DFT results

surface reaction IrF6* + Si* ⟶ IrF5* + SiF* on the Ir(100) slab by optB88-vdW//rev-vdW-DF2 (remark: the same calculation in rev-vdW-DF2 missed its lab check; the path may rise further; only an estimate, as no saddle converged) -> E_a relative to separately adsorbed reactants 0.09 eV
Ni interstitial in a-Ta3N5, charge q = 0, average of all cells by DD-PBE0 on r2SCAN geometries (remark: not checked against measurements; a learned potential made the glass; charge or spin leaves the guest in some cells; an electronic state is unsure) -> overall barrier to travel 10 Å from the most stable position 1.53 eV
bare NiSi(010), in the setting Pnma, whose b is the shortest axis, Ta atom (bonded to 5 F, and to Ni of the surface) of intact adsorbed TaF5, coverage 0.89 per nm² by PBEsol ΔSCF on r2SCAN+rVV10 geometries (remark: its lab check passed, but had no case like this; the thin slab distorts; the surface is metastable, as it has a lower form; partly dissociated, with a bond stretched by over 18%; its calibration, in a metal, may not carry over; at best metastable, as a reacted form is lower; less sure for a transition metal in a compound) -> BE(Ta 4f7/2) relative to the Fermi edge with single-line experimental calibration 25.94 eV
Si0.5Ge0.5(100), with OH on each dimer's Si and H on its Ge, on alternate sides of the row, etch step (*GeH)(*Si)2Si(OH) + H2O(g) → (*GeH)(*Si)Si(OH)2 + *SiH (H2O breaking the Si-Si back bond), at a site where one Si atom starts bonded to O at 1.66, Si at 2.35, Si at 2.37, Ge at 2.47 Å, 1.22 nm² cell by transition-state theory on r2SCAN+rVV10 (remark: this method missed its lab check on barriers; one random arrangement of the alloy) -> base-10 logarithm of the forward rate per unoccupied site in s⁻¹, from the gas at 1 Torr, 25 °C -15.2, base-10 logarithm of the forward rate per unoccupied site in s⁻¹, from the gas at 1 Torr, 250 °C -8.0, base-10 logarithm of the forward rate per unoccupied site in s⁻¹, from the gas at 1 Torr, 600 °C -4.0, log10 of the rate coefficient in s⁻¹ for crossing the activation barrier from the adsorbed state, 25 °C -15.1, log10 of the rate coefficient in s⁻¹ for crossing the activation barrier from the adsorbed state, 250 °C -3.6, log10 of the rate coefficient in s⁻¹ for crossing the activation barrier from the adsorbed state, 600 °C 2.5
unsupported 6-cation-layer (111) slab cleaved from ferroelectric o-ZrO2 (Pca21), c as the polar axis, per 1×2 cell of area 92 Å²: 2 La replacing Zr in the innermost layers, 1 O missing, negative surface decorated with 2 H⁺ and positive surface with as many OH⁻ by r2SCAN+rVV10 (remark: not checked against measurements) -> energy of solution of lanthanum from hexagonal La2O3, forming monoclinic ZrO2 0.607 eV per La
H-covered AlN(000-1), reaction AlCH3(g) → AlCH3* (adsorption of a growth species), H on three top atoms in four, 1.00 nm² cell by r2SCAN+rVV10 (remark: includes a rearrangement of the surface; its k-points omit Γ, so the gap may be too wide) -> slab HOMO after adsorption w.r.t. the vacuum level -3.88 eV, vacuum-aligned LUMO of the slab after adsorption -2.16 eV
c-silicon, Be_i defect, charge +1, spin 1/2, about D3d symmetry, nucleus: Si with 4 Si at 2.35 to 2.36 Å, 5.92 Å from the atom with the most spin, mean of 2 alike by PBEsol on HSE06 geometries -> Voronoi atomic spin population ρ 0.008 electrons
indium phosphide (space group F-43m), Cd_In substitutional defect at a 30° Shockley partial with In core, Burgers vector 1/6⟨112⟩, line along ⟨110⟩, glide plane (111), core structure: glide set, with its core atoms paired along the line, one defect per 16.7 Å of line by dielectric-dependent r2SCAN hybrid on r2SCAN geometries (remark: the same calculation in r2SCAN missed its lab check in Si; includes the potential of a charged line, which depends on the cell) -> E_b to the dislocation, attraction positive, E_F − E_VBM = 65% of E_g, q = +1 at the core and -1 in the bulk 0.59 eV
reaction AlH2(N(CH3)3)* → AlH(N(CH3)3)* + H* on Al/Cu-terminated θ-CuAl2(101) by rev-vdW-DF2 (remark: this method missed its lab check) -> reaction barrier measured from the adsorbed reactant 0.18 eV
baddeleyite-type hafnium oxide, Al_Hf–Nb_Hf, minimum-energy configuration at every charge state by DFT-HSE06 (remark: the supercell may bias an open shell's anisotropy; not checked against measurements) -> linear strain dependence of the formation energy under in-plane biaxial tension on (001), defect charge -1, Fermi level pinned at the valence band edge 196 meV/%, strain coefficient of the formation energy for uniaxial stress along [100], tension positive, charge state q = -1, E_F = VBM 4 meV/%
amorphous Sc2O3, reaction Sc-O + HF → Sc-F + H-O of one molecule with one Sc-O bond, at one 2.18 Å bond picked for a low transition state, with the attacked Sc bonded to 7 O, and the leaving O to 4 Sc at angles of 98°, 104° and 143° to the bond by PBE0-D3(BJ) on r2SCAN+rVV10 geometries (remark: a learned potential made the glass) -> theoretical E_g(Γ) before the molecule arrives 5.94 eV
a 3-atom Pd cluster on bare Ge(100), with buckled dimers (p(2×2)), lowest form found, including any reaction with the surface by rev-vdW-DF2 (remark: the same calculation in r2SCAN+rVV10 missed its lab check; an atom lies within the surface; the lowest form lies wholly beneath the top layer; it reacts with the surface, and a lower structure may well be missing) -> E_b/n relative to isolated adatoms (positive = attractive) -0.02 eV, ΔE per atom relative to bulk metal -0.09 eV, per-atom atomization energy of the supported cluster, to free atoms and the bare surface 4.12 eV
amorphous SiO2 with 4.1 OH per nm², band of the antisymmetric Si-O stretch of O bonded to two Si (mixed with the Si-O stretch of OH bonded to Si; bend of OH bonded to Si; the lower in wavenumber of 2 such; 2 modes per cell) at the reacting site after the step O-H* + O-Si(nPr)Cl2* → (O)2Si(nPr)Cl* + HCl (earlier: Si(nPr)Cl3 binds at O-H and loses Cl as HCl), 1.5 nm² cell by DFT-PBEsol (remark: not checked against measurements; one small patch, and a learned potential made the glass; the product may have lower forms; rough, from few k-points) -> absolute IR intensity A per cell (E ∥ surface, both directions summed) 440 km/mol
product complex of the gas-phase protolysis NiCp(NO) + HI → NiI(NO) + CpH, in the singlet electronic state by ωB97X-D3(BJ) (remark: spin-contaminated) -> nickel–carbon distance for the bond that the reaction cleaves 2.09 angstrom, Mayer bond order of the Ni–C bond broken in the reaction 1.02, hydrogen–iodine distance for the bond that the reaction cleaves 3.24 angstrom, Mayer bond order of the H–I bond broken in the reaction 0.00, r_Ni–I (bond formed during the reaction) 2.45 angstrom, Mayer bond order of the Ni–I bond formed in the reaction 0.88
wurtzite gallium nitride, Fe_Ga–V_N, minimum-energy configuration at every charge state by DFT-HSE06 (remark: not checked against measurements) -> ΔE_form at ε_vol = -1.5% (hydrostatic), q = +1, E_F at VBM -17 meV, ΔE_form at ε_vol = +1.5% (hydrostatic), q = +1, E_F at VBM 1 meV, strain-induced shift in formation energy under -2% in-plane biaxial strain on (001), q = +1, E_F = E_VBM -4 meV, strain-induced shift in formation energy under +2% in-plane biaxial strain on (001), q = +1, E_F = E_VBM 23 meV, strain-induced shift in formation energy for the lowest-energy defect orientation, uniaxial stress along [100], -1% strain, q = +1, E_F = E_VBM 36 meV, strain-induced shift in formation energy for the lowest-energy defect orientation, uniaxial stress along [100], +1% strain, q = +1, E_F = E_VBM 20 meV
a-La2O3/a-HfO2 stack, O atom (bonded to 3 La at 2.26 to 2.37 Å; 3.8 Å from the defect's centre; 6.2 Å into the amorphous La2O3 from the interface) at an O vacancy (charge +1; spin moment 1 μB; 3.5 Å into the amorphous La2O3 from the interface) in a stack by PBEsol ΔSCF on HSE06 geometries (remark: atoms' shifts narrowly missed their lab check; one small model of the interface) -> initial-state O 1s binding energy shift relative to the same atom in the defect-free structure 0.05 eV, final-state contribution to the O 1s core-level shift relative to the same atom without the defect -0.04 eV
GaSb:Si (F-43m, N_Si = 5.5×10²⁰ cm⁻³, 3.12% of Ga sites), ordered neutral dopants, r2SCAN+rVV10 lattice parameters of the pristine host, spin-orbit coupling neglected by DFT-r2SCAN (remark: the same calculation in HSE06 missed its lab check) -> theoretical doping-induced band gap change between the host-like band edges -0.030 eV
the reaction 5 Mo(N(CH3)2)4(g) + Si3H8(g) → Mo5Si3(s) + 14 HN(CH3)2(g) + 6 CH3NCH2(g) by r2SCAN+rVV10//rev-vdW-DF2 (remark: this method missed its lab check, putting depositions too far uphill) -> electronic energy change of the reaction, ΔE -4.69 eV, thermodynamic driving force as ΔG of reaction at 200 °C, each gas at 1 bar -14.54 eV, thermodynamic driving force as ΔG of reaction at 300 °C, each gas at 1 bar -16.62 eV, thermodynamic driving force as ΔG of reaction at 400 °C, each gas at 1 bar -18.66 eV
Au (space group Fm-3m), dissolved Sb by RPBE on r2SCAN geometries (remark: the same calculation in r2SCAN missed its lab check on differences between solutes) -> activation energy for vacancy-mediated diffusion at equilibrium, referenced to the most stable site 0.64 eV
(CH3)3CNH2* → (CH3)3CNH* + H* on ethylbenzene-precovered Mo(110) (1.7 molecules/nm²), 1.75 nm² cell, PhEt: ethylbenzene by r2SCAN+rVV10//rev-vdW-DF2 (remark: the same calculation in rev-vdW-DF2 missed its lab check on clean surfaces' barriers; the barrier may be too high, as the path starts above the reactants' lowest state; the layer rearranges into a higher form than its reference, and a lower one may exist; the search may have missed a lower arrangement of the layer) -> reaction barrier measured from the adsorbed reactant 0.91 eV
Cu on Ga's site with added H near the interface of amorphous SiO2 on amorphous InGaZnO4, 2.8 Å into the amorphous InGaZnO4 from interface 1 by DFT-r2SCAN (remark: one site in one model; includes a wider rearrangement of the stack; not checked against measurements) -> E_reaction (passivation, H2 reservoir) at E_F = E_midgap of amorphous InGaZnO4, negative for exothermic -1.83 eV
CoCp(CO)2 adsorbed on Co/Si-terminated CoSi(100) precovered with 6.4 Cl per nm², periodic surface cell of 1.56 square nanometres by RPBE//rev-vdW-DF2 (remark: the same calculation in rev-vdW-DF2 missed its lab check on clean surfaces; the surface itself rearranges; the layer rearranges into a higher form than its reference, and a lower one may exist) -> surface binding energy of the adsorbate, E_b (negative if bound) 0.94 eV, ΔE_ads relative to the clean surface (positive = weaker adsorption) 1.73 eV
amorphous GeS2, one Xe atom, at one cell's bottleneck, centred 2.1 Å from the nearest atom of the undisturbed glass, closest contact Xe to S 3.35 Å by r2SCAN on r2SCAN+rVV10 geometries (remark: not checked against measurements; a learned potential made the glass; bonds of the glass change; the top is approximate, as no saddle converged) -> bottleneck energy of the easiest permeation path through the glass, relative to the permeant in vacuum 1.27 eV, E_a for diffusion (highest transition state on the easiest route through the glass vs. the most stable site) 1.08 eV
amorphous Ru24W36C40 (a-Ru24W36C40), quenched from the melt by r2SCAN on PBEsol geometries (remark: some light atoms bonded to each other; not fully relaxed; a learned potential made the glass) -> N(E_F) 0.46 states/(eV atom)
(3-1-20) cobalt surface (space group P63/mmc), non-reconstructed, misoriented from (10-10), terraces capped by a narrowly spaced plane pair, energetically preferred edge termination at the PBEsol level, its lowest-coordination site being Co with 7 nearest neighbors by r2SCAN+rVV10 on rescaled PBEsol geometries (remark: not checked against measurements) -> E_surf 2.82 J/m2; vs measured: Co (phase not stated): mean surface energy = 1.95 J/m² (at melting point)
outward diffusion of F at the Ru(10-11) surface, 1.5 F atoms/nm², from its most stable site 2.15 to 4.3 Å deep to that up to 2.15 Å deep by RPBE + harmonic transition-state theory on rescaled rev-vdW-DF2 geometries and vibrations (remark: not checked against measurements; metastable, as a structure with a displaced host atom lies lower; the saddle leads to a state with a displaced host atom) -> lg(k/s⁻¹) at 200 °C 7.4, lg(k/s⁻¹) at 300 °C 8.4, lg(k/s⁻¹) at 400 °C 9.1
vdW heterojunction of 1L MgBr2 on 1L GaSe with antiparallel AbbA-BaC stacking order, stacking notation starts at the bottom, capitals mark anions, common in-plane lattice imposed on the layers by rev-vdW-DF2 with spin-orbit coupling (remark: not checked against measurements) -> valence band edge vs. the vacuum level above the top surface (at 0.21 of the way along Γ→K) -5.825 eV, VBM weight on layer 1 from the bottom 96 %, VBM weight on layer 2 from the bottom 4 %, conduction band minimum at Γ relative to the top vacuum level -4.081 eV, share of the CBM partial charge density in layer 1 from the bottom 97 %, share of the CBM partial charge density in layer 2 from the bottom 3 %
monoclinic HfO2(001)/amorphous SiO2 stack, regular Si atom (as a self-trapping site) (charge +2; 0.6 Å into the amorphous SiO2 from the interface; nearest its centre are Si at 0.0 Å, O at 1.6 Å and O at 1.6 Å) in a stack by PBEsol on HSE06 geometries (remark: atoms' shifts narrowly missed their lab check; one small model of the interface) -> initial-state contribution to the defect-induced O 1s binding-energy shift of an atom 2.8 Å from the defect's center 1.05 eV, initial-state contribution to the defect-induced Si 2p binding-energy shift of an atom 2.9 Å from the defect's center 0.60 eV, initial-state contribution to the defect-induced Hf 4f binding-energy shift of an atom 3.0 Å from the defect's center 0.59 eV, initial-state contribution to the defect-induced O 1s binding-energy shift of an atom 3.2 Å from the defect's center 0.39 eV, initial-state contribution to the defect-induced Hf 4f binding-energy shift of an atom 3.2 Å from the defect's center 0.80 eV, initial-state contribution to the defect-induced Hf 4f binding-energy shift of an atom 3.3 Å from the defect's center 0.48 eV
IGZO (space group P2/m), N_O–V_In, Ga and Zn ordered in rows, charge +1, spin 1/2, on the In site with 6 O at a mean 2.19 Å and the O site with 1 Ga and 3 In at a mean 2.15 Å, about C1 symmetry, nucleus: O with 1 N at 1.38 Å, 1 Ga at 2.11 Å and 2 In at 2.42 to 2.44 Å, 1.38 Å from the atom with the most spin by DFT-HSE06 -> PAW-sphere p spin population of the atom 0.072 electrons
cleavage of the Si-N bond in Si(NHSiH3)(NH2)2-NH2 (Si3N4 cluster model) by aqueous HF in the presence of HCl, 3 extra explicit H2O, [preassociated etchant] = 1 M, associative mechanism by ωB97M-V/SMD//B3LYP-D4 (remark: this method missed its lab check; ωB97M-V's Si-N barriers are far below those from measured etch rates) -> largest free energy barrier at 25 °C measured from the reactants or any preceding minimum 30.3 kJ mol⁻¹, log10 of the pseudo-first-order Eyring rate constant per bond in s⁻¹ at 25 °C and 1 mol/L preassociated etchant 7.5
zinc-blende GaP (space group F-43m), Si on Ga's site next to a vacancy of Ga, charge -1, spin 1/2, about C1 symmetry, nucleus: P with 3 Ga at 2.32 to 2.34 Å, 3.6 Å from the atom with the most spin by PBEsol on HSE06 geometries (remark: the isotropic part lacks core polarization; in a test radical the isotropic part was over 25% off the all-electron value) -> ³¹P isotropic hyperfine interaction a_iso 177 MHz, axial hyperfine parameter b of phosphorus-31 (with A∥ = a + 2b) 32.1 MHz
protonolysis reaction BBr2Cl(g) + HCl(g) → BBrCl2(g) + HBr(g) by transition-state theory with Eckart tunneling on ωB97M-V//ωB97X-D3(BJ) (remark: this method missed its lab check on rates) -> decadic logarithm of the fraction of reactive collisions in the infinite-pressure limit at 100 °C -15.7, decadic logarithm of the fraction of reactive collisions in the infinite-pressure limit at 200 °C -13.2, decadic logarithm of the fraction of reactive collisions in the infinite-pressure limit at 300 °C -11.5, decadic logarithm of the fraction of reactive collisions in the infinite-pressure limit at 400 °C -10.3